Simulation summary

[PBEsol] tetragonal In2ScYN4 in P4mm, #99 (remark: doubtful): hole effective mass (harmonic mean over directions) = 0.764 m_e
[WC] orthorhombic AlGaInP3 in Imm2, #44: hole effective mass (harmonic mean over directions) = 0.231 m_e